DFT results

Q: What does HSE06 give for neutral As<sub>i</sub> in InGaAs<sub>2</sub> (R3) (32-atom supercell, referenced to the pure elements) (remark: doubtful: it includes the strain energy of another functional's geometry)?
A: The defect formation enthalpy ΔH<sub>f</sub> is 2.4 eV.